Computed values

At the GGA-PBEsol level, Ga substituting for Ge (8-fold site) in Sr5Ge3 (I4/mcm) (1 in 12) (remark: doubtful: it relaxed to a cell whose proportions differ from the given one's by over 8%) shows an energy of substitution of 0.88 eV.
At the MACE-MPA-0 (machine-learned potential) level, C substituting for N in SrNbNO2 (P4mm) (1 in 8) shows an energy of substitution of 3.13 eV.
According to GGA-PBEsol, a bismuth substitutional on titanium in ordered Hf0.5Ti0.5Se1.5Te0.5 (P21/m, #11) (1 of 4 replaced) (remark: doubtful: it includes the strain energy of another functional's geometry) has an energy of substitution of 3.05 eV.
At the optB88-vdW level, I substituting for Te in ScPd5Te (P4/mmm) (1 in 4) (remark: doubtful: it includes the strain energy of another functional's geometry) shows an energy of substitution of 0.82 eV.
At the GGA-PBEsol level, a zinc substitutional on manganese in LaMnSiN (P4/nmm, #129) (1 of 8 replaced) shows an energy of substitution of 0.45 eV.
At the r²SCAN level, a rhenium substitutional on aluminum in AlB2 (aluminium diboride) (P-3m1, #164) (1 of 18 replaced) shows an energy of substitution of 0.06 eV.
At the r²SCAN level, Sn substituting for As in BaPtAs2O8 (C2/m) (1 in 6) (remark: doubtful: two programs disagree under PBEsol) shows an energy of substitution of 1.76 eV.
At the MS-PBEl level, a hafnium substitutional on yttrium (8-fold site) in Y3SbO7 (Cmcm, #63) (1 of 12 replaced) (remark: doubtful: it includes the strain energy of another functional's geometry) shows an energy of substitution of 2.26 eV.
At the rev-vdW-DF2 level, a sulfur substitutional on boron in HfB2 (hafnium diboride) (P-3m1, #164) (1 of 36 replaced) (remark: doubtful: it includes the strain energy of another functional's geometry) shows an energy of substitution of 4.81 eV.
According to HSE, a zirconium substitutional on hafnium (site 3 of 3) in ordered Hf1.5Ti1.5CN2 (P3m1, #156) (1 of 12 replaced) has an energy of substitution of 0.07 eV.
According to GGA-PBEsol, an arsenic substitutional on selenium (next to 1 Cd and 3 Mg) in MgCdZnSe3 (P3m1, #156) (1 of 12 replaced) has an energy of substitution of 2.61 eV.
According to HSE, a titanium substitutional on nickel in beta1-trinickel silicide (1 of 24 replaced) has an energy of substitution of -0.29 eV.